When cobalt impurity at the CSL Σ3 (112)[1-10] symmetric tilt boundary in face-centred cubic rhodium (one impurity atom per 0.71 nm²) is calculated with r2SCAN (remark: not checked against measurements), the surface segregation energy from a substitutional site in bulk Rh, solute left at its as-cleaved site (negative if bound) is -0.23 eV.